Within rVV10, monoclinic VPt₃S₂Se₆ (Pm, no. 6) is found to have a net magnetic moment of 0.11 μB per atom.

tetragonal intermetallic Ir₅Co₄ (I4/mmm, no. 139) was studied in r2SCAN (remark: not the ground state), where its net magnetic moment equals 1.00 μB per atom.

A (110) slab of monoclinic HfV₂O₆ (hafnium vanadium oxide) (C2/m, no. 12) (12.9 Å thick) was studied in AM05, where its net magnetic moment equals 0.22 μB per atom.

A (110) film of TiVCoAl (about 8 Å thick, with Mg for the outermost Al) was studied in PBEsol, where its net magnetic moment equals 0.13 μB per atom.

A (100) slab of monoclinic intermetallic Mn₂Fe₃Ni₂ (C2/m, no. 12) (9.9 Å thick) was studied in PBEsol (remark: not the ground state; doubtful), where its net magnetic moment equals 0.75 μB per atom.

Within mTASK, the (100) surface of Mn3Al2B2 (Cmmm) (4.3 Å film) is found to have a net magnetic moment of 1.48 μB per atom.

A (010) slab of monoclinic FeNb₂O₆ (iron niobium oxide) (C2/m, no. 12) (5.6 Å thick) was studied in r2SCAN, where its net magnetic moment equals 0.44 μB per atom.

rhombohedral intermetallic Zr₂VCu₃ (R3̄m, no. 166) was studied in optB88-vdW, where its net magnetic moment equals 0.17 μB per atom.

Within r²SCAN+D3(BJ)-ATM, monoclinic FrVTe₂ (francium vanadium telluride) (C2/c, no. 15) is found to have a net magnetic moment of 0.50 μB per atom.

Within r2SCAN, a (112̄0) slab of hexagonal CsVCl₃ (P6₃/mmc, no. 194) (10.8 Å thick) (remark: not the ground state) is found to have a net magnetic moment of 0.60 μB per atom.

Within r2SCAN, tetragonal intermetallic SmCu₂Sn₂ (P4/nmm, no. 129) is found to have a net magnetic moment of 1.16 μB per atom.

Within HSE06, tetragonal Fe₂B (iron boride) (I4/mcm, no. 140) is found to have a net magnetic moment of 1.64 μB per atom. When it is measured, the saturation moment per atom is 1.28 μB (Al2Cu type, bulk magnetic measurements).